Calculations on HfTi5Te2 (P-4m2) with r²SCAN+rVV10 (remark: the magnetic order is undecided) yield a net magnetic moment of 0.0 μB/atom.

Calculations on CuPN₂ (I4̄2d) with r2SCAN yield a formation energy of -0.2 eV/atom.